Computed values

Crystal & Space group & Method & Remark & Result \\
\hline
AuSiP & P6₃mc, #186 & HSE06, of the electrons alone, at long wavelengths & - & birefringence 0.060; refractive index n 3.330 \\
MgAl2Te2S2 & P-3m1 & r2SCAN & - & E_f -1.05 eV atom⁻¹ \\
CdGeSb₂Br₄ & P3m1, #156 & r2SCAN & - & effective mass of electrons 0.34 m_e \\
ThSbTe & P4/nmm, #129 & r2SCAN+rVV10 & - & E_f -1.23 eV atom⁻¹ \\
MgCd(SeCN)₄ & P1̄, #2 & r2SCAN & without LO-TO splitting & highest Γ-point phonon frequency 2162 1/cm \\
LaTcSiH & P4/nmm, #129 & r2SCAN & - & theoretical density 6.38 g/cm^3; E_coh per atom 4.97 eV atom⁻¹; DOS(EF) 0.393 per eV per atom \\
KYTe₂ & R3̄m, #166 & r2SCAN+rVV10 & - & hole effective mass in the heaviest direction 2.28 m_e; separation ΔE between the top valence band and the next lower band at the hole band edge 0.00 eV; minimum energy separation to the next conduction band for states near the CBM 1.85 eV; minimum splitting between the top two valence bands near the VBM 0.00 eV \\
BaSn(PO₄)₂ & R3̄, #148 & r2SCAN & - & frequency of the highest optical mode at q = 0 neglecting LO–TO splitting 1174 1/cm; position of the strongest Raman peak between 120 and 400 cm⁻¹ 376 1/cm; Raman scattering efficiency of the strongest peak in the 120–400 cm⁻¹ range 163.0 10⁻⁹ per cm and steradian; differential Raman cross-section per unit volume summed over all non-LO lines between 120 and 400 cm⁻¹ 204.6 10⁻⁹ per cm and steradian; area of the most intense Raman band in the 120–400 cm⁻¹ range as a percentage of the full-spectrum area 58 % \\
Ba6B14O27 & C2 & r2SCAN, of the electrons alone, at long wavelengths & - & refractive index n 1.623; birefringence 0.143 \\
ZnHfN₂ & P3m1, #156 & r2SCAN & - & E_f -1.17 eV atom⁻¹ \\
BaAuHSe & R3m, #160 & HSE06 & - & calculated band-gap energy 3.50 eV \\
Li₂MgCl₄ & Pmn2₁, #31 & PBEsol & - & net spin moment 0.00 Bohr magnetons per atom \\